Calculations on S on N's site next to Sn on Ga's site in wurtzite GaN (P63mc) (net spin 0 μB at charge +2 and 1 μB at charge +1, in a metastable form at charge +2) with DD-r²SCAN (remark: the pair isn't bound at some charges; such barriers missed their lab check, and real ones can be far lower) yield an Eb,p (classical, CC diagram, q = +1 before capture) of 2.12 eV.
With DFT-HSE06, we obtain for S on N's site next to a vacancy of Al in wurtzite AlN (P63mc) (charge -1, spin 1/2, about C1 symmetry, nucleus: Al with 4 N at 1.87 to 1.89 Å, 1.89 Å from the atom with the most spin) a ²⁷Al quadrupolar coupling constant of 4.56 MHz, a η_EFG of 0.72, a N↑ − N↓ in the atom's Voronoi cell of 0.003 electrons, a net s-electron spin within the atom's projector augmented-wave sphere of -0.003 electrons, a local p-channel spin population (PAW-sphere projection) of -0.004 electrons and a Nd↑ − Nd↓ in the atom's PAW sphere of 0.004 electrons.
Calculations on the band of the rock of CH3 bonded to N (the lower in wavenumber of 2 such; 3 modes per cell) at the reacting site after the step SiMe3(NMe2) → SiMe3* + NMe2* on bare (110) facet of InAs (lateral cell size 1.6 nm²) with r²SCAN+rVV10 (remark: the product may have lower forms) yield a harmonic wavenumber of the lowest mode in the band of 1072 cm-1 and a harmonic frequency ω of the band's highest-frequency mode of 1136 cm-1.
Calculations on a Co-on-Hf substitution in HfSiO4 (I41/amd) (lowest formation energy configuration for each q) with DD-r²SCAN (remark: not checked against measurements) yield a (0/-) charge transition level above the VBM of 1.62 eV, a ∂(ε(0/-1) − E_VBM)/∂P of -2 meV/GPa and a shift per unit pressure of the (0/-1) trap depth measured from the conduction band edge, EC − ET of 26 meV/GPa.
Calculations on an O atom (bonded to 1 In and 2 Ga; to 3 In and 1 Ga without the defect; 2.45 Å from the defect) at an O vacancy with one H 2.6 Å away (charge -1; as H on metal; the missing O was bonded to 3 In and 1 Ga; the metals nearest to the vacant site are In at 1.7 Å, Ga at 2.2 Å, In at 2.2 Å, Ga at 2.5 Å and Ga at 3.5 Å) in amorphous In-Ga-O with In:Ga = 2:1 with LAK on r²SCAN geometries (remark: such values missed their lab check; a learned potential made the glass; metals trap two of the electrons, and in HSE06 such forms are almost never as stable as charge +1) yield a ¹⁷O C_Q of -5.58 MHz.
Calculations on a Zn atom (bonded to 4 O; 3.20 Å from the defect) at an O vacancy holding one H (charge +1; as H on metal; the missing O was bonded to 1 Ga and 3 Zn; nearest metals Ga at 1.9 Å, Zn at 2.0 Å, Zn at 2.5 Å, Zn at 2.6 Å and Zn at 3.5 Å) in amorphous Ga-Zn-O with Ga:Zn = 1:2 with LAK on r²SCAN geometries (remark: such values missed their lab check; a learned potential made the glass) yield a ⁶⁷Zn quadrupole coupling C_Q (eQV_zz/h) of -23.3 MHz.
With PBEsol on HSE06 geometries, we obtain for a Rh-on-Hf substitution in monoclinic HfO2 (charge 0, spin 1/2, about C1 symmetry, nucleus: Hf with 7 O at 2.04 to 2.22 Å, 3.17 Å from the atom with the most spin) a N↑ − N↓ in the atom's Voronoi cell of 0.002 electrons.
Calculations on a Zn atom (with a share of the trapped electrons; neighbours O at 1.95, 1.97 and 2.12 Å; nearest metal Zn at 2.60 Å; 1.74 Å from the defect) at an O vacancy (charge 0; the missing O was bonded to 4 Zn; nearest metals Zn at 1.5 Å, Zn at 1.6 Å, Zn at 1.7 Å, Zn at 2.9 Å and Zn at 3.2 Å) in amorphous phase of In-Ga-Zn-O with 5:1:6 cation stoichiometry with DFT-r2SCAN (remark: such values missed their lab check; a learned potential made the glass) yield a ⁶⁷Zn quadrupole coupling C_Q (eQV_zz/h) of 18.9 MHz and a quadrupolar asymmetry of 0.24.
With DFT-HSE06, we obtain for a N-on-O substitution next to a Zr-on-Ga substitution in monoclinic Ga2O3 (lowest formation energy configuration for each q) (remark: the pair may not be bound; the supercell may bias an open shell's anisotropy; not checked against measurements) an ε(+2/+1) − E_VBM at ΔV/V = -1.5% (hydrostatic) of 1.394 eV, an ε(+2/+1) − E_VBM at ΔV/V = +1.5% (hydrostatic) of 1.411 eV, a CTL (+2/+1) referenced to the valence band edge, -2% in-plane biaxial strain on (001) of 1.126 eV, a CTL (+2/+1) referenced to the valence band edge, +2% in-plane biaxial strain on (001) of 1.546 eV, an ε(+2/+1) − E_VBM under [100] uniaxial stress at -1% strain of 1.325 eV and an ε(+2/+1) − E_VBM under [100] uniaxial stress at +1% strain of 1.474 eV.
With ωB97X-D3(BJ), we obtain for the protolysis reaction ZrF4(g) + HN(CH3)2(g) → Zr(N(CH3)2)F3(g) + HF(g) a ΔS‡ (298 K, 1 bar, singlet path, vs. separated reactants) of -134.5 J/(mol K) and a zero-point energy correction to the activation enthalpy from separated reactants (singlet pathway) of -4.7 kJ/mol.
With HSE06 on r²SCAN geometries, we obtain for an O atom (bonded to 2 In and 2 Zn; 3.55 Å from the defect) at interstitial H (charge -1; as a hydroxyl; nearest metals Zn at 2.5 Å, In at 2.8 Å, Zn at 2.9 Å, Zn at 3.1 Å and In at 3.1 Å) in amorphous In-Zn-O with In:Zn = 1:2 (remark: such values missed their lab check; a learned potential made the glass; it may ionize in a larger cell; metals trap two of the electrons, and in HSE06 such forms are almost never as stable as charge +1) a ¹⁷O C_Q of -2.55 MHz.
With r²SCAN with HSE06 band edges, we obtain for a Sc-on-Al substitution in rhombohedral LaAlO3 (R-3c) (under the most favourable growth conditions for the dopant, Δμ_Sc = -8.01 eV and Δμ_Al = -6.91 eV relative to the elemental phases) (remark: not checked against measurements) a charge-state 0 formation energy (EF at the VB maximum) of 0.73 eV and a formation energy for EF in the middle of the band gap of 0.73 eV.
With HSE06 on r²SCAN geometries, we obtain for an O atom (bonded to 2 Ga and 1 Zn; 1.82 Å from the defect) at interstitial H (charge +1; as a hydroxyl; nearest metals Ga at 2.4 Å, Zn at 2.6 Å, Ga at 2.7 Å, Ga at 2.9 Å and Zn at 3.0 Å) in amorphous phase of In-Ga-Zn-O with 1:3:2 cation stoichiometry (remark: such values missed their lab check; a learned potential made the glass) a ¹⁷O C_Q of 4.38 MHz.
Calculations on a C self-interstitial next to the O interstitial in 4H-SiC (P63mc) (spin magnetic moments of 0 and 1 μB in charge states +2 and +1, respectively) with HSE06 + one-dimensional multiphonon theory (remark: other routes probably dominate; such values missed their lab check badly, and real capture can be far faster) yield a direct multiphonon electron capture cross-section at 300 K, charge state +2 of 2e-22 cm², a direct multiphonon electron capture cross-section at 150 K, charge state +2 of 2.3e-22 cm², a direct multiphonon electron capture cross-section at 450 K, charge state +2 of 3.6e-22 cm², an electron capture coefficient Cn at 300 K by direct multiphonon capture, initial charge state +2 of 3.9e-15 cm³/s and a thermal activation energy of σn near 300 K, electron capture at q = +2 of 0.02 eV.
With HSE06 on r²SCAN geometries, we obtain for an O atom (bonded to 2 Ga and 2 Zn; 3.06 Å from the defect) at an O vacancy holding two H (charge 0; as two H on metals; the missing O was bonded to 2 Ga and 1 Zn; nearest metals Ga at 1.8 Å, Zn at 2.0 Å, Zn at 3.0 Å, Zn at 3.1 Å and Ga at 3.2 Å) in amorphous Ga-Zn-O with Ga:Zn = 1:1 (remark: such values missed their lab check; a learned potential made the glass; includes a lasting rearrangement of the glass) a ¹⁷O C_Q of 2.73 MHz.
With DFT-HSE06, we obtain for the nitrogen-decorated oxygen vacancy close to the a-Al2O3/bixbyite-In2O3(001) interface (distance from interface 1 into the amorphous Al2O3: 5.2 Å) (remark: one site in one model; shallow levels aren't counted; the passivant doesn't stay bonded at the defect; the defect moves or rebonds away from this site; includes a wider rearrangement of the stack; a more oxidized form may be more stable; its depth differs with its charge) a q_stable (EF = E_VBM of bixbyite In2O3) of 5 e.